Computed values

## Si(110) covered with hydrogen except at the reacting site, band of the Si-H stretch of SiH bonded to Ge and two Si (one mode per cell) at the reacting site before the step Si2H6(g) → Si2H5* + H* (at two bonded surface atoms (bare Ge and bare Ge)), cell area 1.3 nm²
DFT-PBEsol results
remark: not checked against measurements; rough, from few k-points
IR intensity per cell summed over both in-plane directions: 60 km/mol